First-principles data

When Ru substituting for Al at the Σ3 (112)[1-10] symmetric tilt grain boundary in CsCl-type NiAl (4.98 at/nm² of solute) is calculated with PBEsol + Landauer transport (remark: the same calculation in r2SCAN missed its lab check on pure metals' clean boundaries; a lower, rearranged form isn't counted; the solute changed the boundary's structure; may not be converged), the solute-induced increase in specific grain boundary resistance is 0.724 fΩ m², the specific resistance is 1.00 fΩ m², the mean electron reflection probability is 51.3 % and the ballistic Landauer conductance per unit area is 0.5110 ×10¹⁵ S/m².

We ran PBEsol + Boltzmann transport with electron-phonon scattering on intermetallic LiRhGa2 (Fm-3m) (remark: the same calculation in r2SCAN missed its lab check on Hall coefficients for a constant mean free path) and found that its ordinary Hall coefficient R0 in the weak-field limit at 295 K (negative for electron-like carriers) is 0.824 ×10⁻¹⁰ m³/C and its 295 K carrier Hall mobility (phonon scattering only) is 5.1 cm²/(V s).

When the reaction Mo(cht)(CO)3 → C10H7MoO3* + H* (by C-H scission, on the surface's metal atoms; Mo(cht)(CO)3 = tricarbonyl(cycloheptatriene)molybdenum) at a full inhibitor layer of butylphosphonic acid (bound by BuPO3H2 → PC4H10O3* + ½ H2; 5.6 per nm²), less one molecule per cell, on clean TiN(100) surface (in-plane cell area 1.78 nm²) is calculated with rev-vdW-DF2//r2SCAN+rVV10 (remark: not checked against measurements; from a constrained structure, not a true saddle; its electronic state is in doubt), the Ea from the adsorbed state is 4.64 eV.

We ran DLPNO-CCSD(T)/CBS//B3LYP-D4 plus ωB97M-V/SMD solvation on the aqueous cleavage of the Al-N bond of Al(OH)2(H2O)-NHAl(OH)2(H2O) (a cluster model of AlN) by H2O2 (keeping its O-O bond) (3 further explicit waters, etchant at 1 mol/L, a path on which the metal first binds the new group) (remark: this method missed its lab check; the metal has fewer neighbors than in many solids, so may react far more easily than its film; the metal may hold too few waters; ωB97M-V's barriers on metals are below measured ones; forms with a further bridge, which can be much lower, were left out) and found that its ΔG‡ at 25 °C (maximum rise in G from the reactants or any prior minimum) is 62.1 kJ mol⁻¹ and its log10 of the per-bond transition state theory rate in s⁻¹ at 25 °C in 1 M etchant is 1.9.

When the reaction O(surface) + F2(g) → 2 F(surface) + 1/2 O2(g) on initially clean amorphous InGaZnO4 with 7.7 O atoms per nm² each replaced by 2 F (1.16 nm² slab cell) is calculated with r2SCAN+rVV10 (remark: not checked against measurements; a rebuilt layer, which a real surface needn't reach; one patch of a glass that a learned potential made), the avg. reaction energy, zero to current coverage is -4.95 eV.

We ran ωB97M-V//ωB97X-D3(BJ) on the gas-phase electron-impact dissociative ionization SnCl3 + e⁻ → Cl⁺ + SnCl2 + 2e⁻ (remark: not checked against measurements) and found that its thermochemical threshold at 0 K is 14.83 eV.

We ran binary-encounter-Bethe (BEB) theory on Hartree-Fock orbitals with an ωB97M-V threshold on gaseous SrI (name: strontium monoiodide) (remark: not checked against measurements) and found that its Maxwellian-averaged ionization rate coefficient at an electron temperature of 2 eV is 4.4e-15 m³/s, its Maxwellian-averaged ionization rate coefficient at an electron temperature of 3 eV is 1.6e-14 m³/s, its Maxwellian-averaged ionization rate coefficient at an electron temperature of 5 eV is 5.3e-14 m³/s and its Maxwellian-averaged ionization rate coefficient at an electron temperature of 10 eV is 1.5e-13 m³/s.

We ran HSE06 (partly with r2SCAN force constants) + T-matrix and Boltzmann transport on a carbon-for-oxygen substitution (C_O) in rock salt magnesium oxide (charge -2, defect conc. 1E20 cm-3, w/o free-carrier scattering) (remark: the same calculation in r2SCAN missed its lab check on dopants that give free carriers; the defect's scattering is probably a little low) and found that its lattice thermal conductivity suppression (1 − κL/κL,0) at 300 K is 15 % and its extra thermal resistivity at T = 300 K is 3.3 m K/kW.